With r²SCAN, we obtain for PbFCl-type lead fluoride iodide an electron DOS mass of 0.39 m0, a m*e along the lightest axis of 0.33 m0, a maximum directional electron effective mass of 0.57 m0, a splitting between the lowest and next conduction bands at the conduction band minimum of 1.72 eV, a m*_DOS,h of 0.79 m0 and a minimum eigenvalue of the hole effective-mass tensor of 0.81 m0.

With r²SCAN, we obtain for K2HgCl2F2 [I4/mmm] an electron DOS mass of 0.61 m0, a m*e along the lightest axis of 0.53 m0, a maximum directional electron effective mass of 0.67 m0, a splitting between the lowest and next conduction bands at the conduction band minimum of 3.98 eV, a m*_DOS,h of 10.40 m0 and a minimum eigenvalue of the hole effective-mass tensor of 1.78 m0.

Calculations on vacancy-ordered double perovskite thallium hexachlorozirconate with r²SCAN+rVV10 yield an electron DOS mass of 4.75 m0, a m*e along the lightest axis of 2.18 m0, a maximum directional electron effective mass of 2.18 m0, a splitting between the lowest and next conduction bands at the conduction band minimum of 0.00 eV, a m*_DOS,h of 8.75 m0 and a minimum eigenvalue of the hole effective-mass tensor of 1.60 m0.

Calculations on TlInF₆ [No. 148] with r²SCAN yield an electron DOS mass of 0.54 m0, a m*e along the lightest axis of 0.51 m0, a maximum directional electron effective mass of 0.57 m0, a splitting between the lowest and next conduction bands at the conduction band minimum of 5.00 eV, a m*_DOS,h of 14.67 m0 and a minimum eigenvalue of the hole effective-mass tensor of 4.18 m0.

Calculations on SbO(AsO₄) [No. 62] with r²SCAN+rVV10 yield an electron DOS mass of 0.34 m0, a m*e along the lightest axis of 0.30 m0, a maximum directional electron effective mass of 0.41 m0, a splitting between the lowest and next conduction bands at the conduction band minimum of 2.11 eV, a m*_DOS,h of 6.59 m0 and a minimum eigenvalue of the hole effective-mass tensor of 2.07 m0.

With r²SCAN+rVV10, we obtain for disodium hexachlorostannate [No. 162] an electron DOS mass of 0.62 m0, a m*e along the lightest axis of 0.55 m0, a maximum directional electron effective mass of 0.71 m0, a splitting between the lowest and next conduction bands at the conduction band minimum of 4.27 eV, a m*_DOS,h of 18.21 m0 and a minimum eigenvalue of the hole effective-mass tensor of 4.25 m0.

Calculations on beta-Ga2O3 [C2/m] with r²SCAN+rVV10 yield an electron DOS mass of 0.26 m0, a m*e along the lightest axis of 0.26 m0, a maximum directional electron effective mass of 0.27 m0, a splitting between the lowest and next conduction bands at the conduction band minimum of 3.37 eV, a m*_DOS,h of 7.15 m0 and a minimum eigenvalue of the hole effective-mass tensor of 2.30 m0. In experiments on it, the electron mass is 0.28 m_e (β).

Calculations on ZnGa2I4 [P21] with r²SCAN+rVV10 yield an electron DOS mass of 0.64 m0, a m*e along the lightest axis of 0.30 m0, a maximum directional electron effective mass of 0.97 m0, a splitting between the lowest and next conduction bands at the conduction band minimum of 0.14 eV, a m*_DOS,h of 0.83 m0 and a minimum eigenvalue of the hole effective-mass tensor of 0.76 m0.

Calculations on ScInF₆ [No. 13] with r²SCAN+rVV10 yield an electron DOS mass of 0.67 m0, a m*e along the lightest axis of 0.64 m0, a maximum directional electron effective mass of 0.71 m0, a splitting between the lowest and next conduction bands at the conduction band minimum of 1.16 eV, a m*_DOS,h of 11.82 m0 and a minimum eigenvalue of the hole effective-mass tensor of 8.49 m0.

Calculations on sodium hexachlorotitanate(IV) [No. 162] with r²SCAN+rVV10 yield an electron DOS mass of 12.28 m0, a m*e along the lightest axis of 6.70 m0, a maximum directional electron effective mass of 7.98 m0, a splitting between the lowest and next conduction bands at the conduction band minimum of 0.11 eV, a m*_DOS,h of 6.14 m0 and a minimum eigenvalue of the hole effective-mass tensor of 1.23 m0.